Calculated properties

| Crystal | System | Functional | Remark | Trap energy ET − EV for the -1/-2 transition, with EV of 4H-SiC [eV] |
|---|---|---|---|---|
| interstitial O near the interface of SiO2 on 4H-SiC(1-100) | 0.1 Å into the amorphous SiO2 from interface 2, bonded to 3 Si at charge +2, bonded to 2 Si at charge -2 | r2SCAN | one site in one model; a metastable level in HSE06; its rebonding leaves an atom further out short of a bond; its depth differs with its charge; the same calculation in HSE06 missed its lab check | 2.41 |